Task: estimate the r²SCAN result for the (211) facet of ReNb3 in Fm-3m.
Answer: γ_surf 2.95 J m⁻²

Q: What does r²SCAN give for the (010) surface of GdWN3 in Pna21?
A: The γ_surf is 1.53 J m⁻².

Q: What does r²SCAN give for the (110) surface of Os2VGa in Fm-3m?
A: The γ_surf is 2.69 J m⁻².

Task: estimate the r²SCAN result for the (101) facet of Ta3Sc2Ge4 in Pnma.
Answer: γ_surf 1.70 J m⁻²